Simulation summary

| Crystal | Case | Functional | Remark | ΔE of dissociation at 0 K [eV] |
|---|---|---|---|---|
| the gas-phase dissociation AlCpCl2⁻ (rearranged) → AlCl2⁻ + Cp | - | ωB97M-V//ωB97X-D3(BJ) | not checked against measurements | 1.67 |
| H⁻ + AlH2(PH3) dissociation channel of the weakly bound gas-phase adduct AlH3(PH3)⁻ | - | ωB97M-V//ωB97X-D3(BJ) | not checked against measurements | 3.03 |
| MoCl2Br⁻(g) → MoClBr⁻(g) + Cl(g) | - | ωB97M-V//ωB97X-D3(BJ) | not checked against measurements | 4.05 |
| unimolecular decomposition TeO2Cl2⁻ → Cl⁻ + TeO2Cl in vacuum | - | ωB97M-V//ωB97X-D3(BJ) | not checked against measurements | 2.13 |
| gas-phase dissociation Fe(O2CH)2⁺ → Fe(O2CH) + O2CH⁺ (rearranged) | - | ωB97M-V//ωB97X-D3(BJ) | not checked against measurements; a ground state's spin is unsure | 3.57 |
| unimolecular decomposition WHF⁻ → H⁻ + WF in vacuum | - | ωB97M-V//ωB97X-D3(BJ) | not checked against measurements; a ground state's spin is unsure | 3.62 |
| the gas-phase dissociation SiH2MeCl⁻ → SiH2Cl + CH3⁻ | - | ωB97M-V//ωB97X-D3(BJ) | not checked against measurements; the ion is at best metastable | 3.29 |
| gas-phase dissociation CHF2OCH3⁻ (in loosely held pieces) → CHF2 + OCH3⁻ | parent molecule: difluoromethyl methyl ether | ωB97M-V//ωB97X-D3(BJ) | not checked against measurements; the ion is at best metastable | 2.76 |
| gas-phase dissociation Al(OiPr)2⁺ (rearranged) → Al(OiPr)⁺ + OiPr | - | ωB97M-V//ωB97X-D3(BJ) | not checked against measurements | 4.89 |
| gas-phase dissociation SiCl(NHMe)⁺ → Si(NHMe) + Cl⁺ | - | ωB97M-V//ωB97X-D3(BJ) | not checked against measurements | 8.79 |
| gas-phase dissociation SnMe2I2⁻ → SnMe2I + I⁻ | - | ωB97M-V//ωB97X-D3(BJ) | not checked against measurements | 1.37 |
| the gas-phase dissociation CF3OH⁺ → CF2OH⁺ + F | parent molecule: trifluoromethanol | ωB97M-V//ωB97X-D3(BJ) | not checked against measurements | 0.36 |
| SiF3I⁻(g) → SiF2I⁻(g) + F(g) | - | ωB97M-V//ωB97X-D3(BJ) | not checked against measurements | 4.46 |
| removal of a neutral OH fragment from WCl5(OH)⁺ in vacuum to leave WCl5⁺ | - | ωB97M-V//ωB97X-D3(BJ) | not checked against measurements | 1.61 |
| dissociation of gas-phase WOF2⁺ into WF2⁺ and O | - | ωB97M-V//ωB97X-D3(BJ) | not checked against measurements | 6.66 |
| the gas-phase dissociation PdOCl⁻ → PdO + Cl⁻ | - | ωB97M-V//ωB97X-D3(BJ) | not checked against measurements | 2.57 |